DFT results

La2Cu3Al5 in Ibam was studied in r2SCAN meta-GGA, where its lanthanum electric field gradient (Vzz) equals 6.52 ×10²¹ V/m², its η of the EFG at La equals 0.00, its unsigned quadrupole coupling constant (QCC) of La equals 32.5 MHz and its highest La NQR frequency equals 6.96 MHz. monoclinic In2SrBa2Sb4 in C2/m was studied in r2SCAN+rVV10, where its CIE L* equals 70, its CIELAB a* equals -1, its color parameter b* equals -2 and its CIELAB chroma C* equals 2.